{"compound": "vanadium disulfide", "space_group": "P-3m1", "method": "PBE+D3(BJ)", "elastic tensor component C13 [GPa]": 17.89, "elastic tensor component C33 [GPa]": 56.41, "elastic tensor component C44 [GPa]": 26.42, "Poisson's ratio (Voigt–Reuss–Hill average)": 0.181}
{"compound": "SnGeS2", "space_group": "R3m", "method": "rev-vdW-DF2", "elastic tensor component C13 [GPa]": 29.42, "elastic tensor component C33 [GPa]": 43.02, "elastic tensor component C44 [GPa]": 28.46, "Poisson's ratio (Voigt–Reuss–Hill average)": 0.281, "polycrystalline longitudinal sound velocity [km s⁻¹]": 3.914, "isotropic aggregate VS [km s⁻¹]": 2.161}
{"compound": "MgSc2SiO6", "space_group": "P-6m2", "method": "PBE", "elastic tensor component C13 [GPa]": 111.9, "elastic tensor component C33 [GPa]": 197.7, "elastic tensor component C44 [GPa]": 102.5, "Poisson's ratio (Voigt–Reuss–Hill average)": 0.362, "polycrystalline longitudinal sound velocity [km s⁻¹]": 7.846, "isotropic aggregate VS [km s⁻¹]": 3.650}
{"compound": "SnSi5C6", "space_group": "P3m1", "method": "PBE", "elastic tensor component C13 [GPa]": 53.46, "elastic tensor component C33 [GPa]": 485.9, "elastic tensor component C44 [GPa]": 128.1, "Poisson's ratio (Voigt–Reuss–Hill average)": 0.181, "calculated Vickers hardness (empirical relation) [GPa]": 23.45, "polycrystalline longitudinal sound velocity [km s⁻¹]": 9.964}
{"compound": "LaScAl2O6", "space_group": "P4/mmm", "method": "LDA", "elastic tensor component C13 [GPa]": 129.7, "elastic tensor component C33 [GPa]": 404.9, "elastic tensor component C44 [GPa]": 130.2}
{"compound": "Pd3Cu", "space_group": "I4/mmm", "method": "PBEsol", "elastic tensor component C13 [GPa]": 169.2, "elastic tensor component C33 [GPa]": 241.3, "elastic tensor component C44 [GPa]": 87.79, "Poisson's ratio (Voigt–Reuss–Hill average)": 0.367, "polycrystalline longitudinal sound velocity [km s⁻¹]": 4.853, "isotropic aggregate VS [km s⁻¹]": 2.225}
{"compound": "NbTaGe2", "space_group": "P4/mmm", "method": "LDA", "elastic tensor component C13 [GPa]": 46.43, "elastic tensor component C33 [GPa]": 401.9, "elastic tensor component C44 [GPa]": 27.98, "Poisson's ratio (Voigt–Reuss–Hill average)": 0.327, "polycrystalline longitudinal sound velocity [km s⁻¹]": 5.022, "isotropic aggregate VS [km s⁻¹]": 2.549}
{"compound": "GaBN2", "space_group": "P-4m2", "method": "AM05", "elastic tensor component C13 [GPa]": 171.7, "elastic tensor component C33 [GPa]": 497.6, "elastic tensor component C44 [GPa]": 216.1, "Poisson's ratio (Voigt–Reuss–Hill average)": 0.219, "calculated Vickers hardness (empirical relation) [GPa]": 27.27, "polycrystalline longitudinal sound velocity [km s⁻¹]": 9.694}